At the r2SCAN with HSE06 band edges level, a substitutional arsenic impurity at the germanium site in Al$_{6}$Ge$_{5}$ [R-3c] (12c site (0, 0, 0.14), most favorable growth conditions for this defect) shows a formation energy for E$_{F}$ in the middle of the band gap of 0.70 eV.
According to r2SCAN with HSE06 band edges, a substitutional fluorine impurity at the oxygen site in ferroelectric orthorhombic HfO$_{2}$ (crystallographic site 4a located at 0.13, 0.43, 0.36) has a no. of unpaired e⁻ (charge +1) of 0.00, a no. of unpaired e⁻ (charge 0) of 1 and a no. of unpaired e⁻ (charge -1) of 0.00.
At the r2SCAN+rVV10 level, the C$_{6}$H$_{6}$CdN$_{10}$O$_{2}$S (102) surface [P-1] (outermost layer N, subsurface C$_{2}$H$_{2}$N, from the bulk band edges) shows an electron affinity of 3.13 eV.
At the r2SCAN with HSE06 band edges level, hydrogen at an interstitial site in SrAs$_{2}$O$_{6}$ [P-31m] (optimal growth conditions for forming the defect) shows a formation energy for E$_{F}$ in the middle of the band gap of 0.64 eV.
At the HSE06 hybrid DFT level, interstitial H in VOF3 [P21/c] shows a (1+/0) donor level above the valence band of 3.39 eV and a (1+/0) donor level below the conduction band of 2.00 eV.
According to HSE06 hybrid DFT, In vacancy in AgCd2InSe4 [I-42m] (remark: further charges may be stable) has a (2+/1+) double donor level above the valence band of 0.26 eV, a (2+/1+) double donor level below the conduction band of 0.93 eV, a (1+/0) donor level above the valence band of 0.53 eV, a (1+/0) donor level below the conduction band of 0.66 eV, a (0/1−) acceptor level above the valence band of 0.63 eV and a (0/1−) acceptor level below the conduction band of 0.57 eV.
At the r2SCAN meta-GGA level, a neutral silicon vacancy in Ti3P-type Nb$_{3}$Si [P4$_{2}$/n] (μ_Si at the Si-rich limit) shows a formation energy before geometry optimization of 4.48 eV and a change in total magnetic moment of 0.0 Bohr magnetons.
At the HSE06 hybrid DFT level, hydrogen at an interstitial site in CdZn$_{3}$Te$_{4}$ [P-43m] shows a (1+/1−) transition level above the valence band of 1.16 eV and a (1+/1−) transition level below the conduction band of 0.88 eV.
According to DD-RSH-CAM, O vacancy in Na2SiO2(OH)2·4H2O [P-1] (remark: further charges may be stable) has a (2+/0) transition level above the valence band of 4.69 eV and a (2+/0) transition level below the conduction band of 5.08 eV.
At the r2SCAN meta-GGA level, a dilute S dopant in Zr$_{3}$Al$_{3}$C$_{5}$ [P6$_{3}$/mmc] (remark: it replaces C) shows a solution energy E$_{sol}$ at solute saturation of 1.36 eV and a volume change of 10.1 Å³ per solute atom.
At the HSE06 hybrid DFT level, a substitutional zirconium impurity at the silicon site next to a substitutional gallium impurity at the silicon site in alpha-quartz SiO$_{2}$ [P3$_{2}$21] shows a total magnetic moment in charge state 0 of 1 Bohr magnetons and a total magnetic moment in charge state -1 of 0 Bohr magnetons.
At the r2SCAN+rVV10 with HSE06 band edges level, a substitutional fluorine impurity at the sulfur site in GeS [P2$_{1}$/m] (remark: The perfect crystal gains by a distortion that a defect or a carrier set off in another calculation, so it is probably unstable at 0 K, and these numbers are for the undistorted form) shows a ZPL position for electron capture by a center of charge 0 of 0.26 eV and a structural relaxation energy after a defect of charge 0 captures an electron of 0.62 eV.
At the r2SCAN meta-GGA level, the Rh$_{3}$ZnIn$_{3}$ (11-20) surface [R-3m] (outermost layer RhZnIn, subsurface Rh$_{2}$In$_{2}$ and, on the other side, outermost layer Rh$_{2}$In$_{2}$, subsurface RhZnIn) shows an avg. surface energy γ$_{s}$ of 1.17 J/m2 and a directionally averaged mean tensile surface stress f of 2.4 N/m.
At the r2SCAN meta-GGA level, the Y$_{6}$S$_{5}$ (131) surface [C2/m] (outermost layer Y$_{6}$S$_{5}$, subsurface Y$_{6}$S$_{5}$) shows a surface energy γ of 0.73 J/m2.
At the r2SCAN meta-GGA level, the (001) surface of Zn2SnGeAs4 [I-4] (ending in half a plane of As over ZnGe, from the bulk band edges) shows an electron affinity of 4.70 eV.
At the r2SCAN meta-GGA level, the BaGa(BO$_{3}$)F$_{2}$ (10-10) surface [P6$_{3}$/m] (outermost layer half a plane of Ba, subsurface O) shows a surface energy γ of 0.91 J/m2.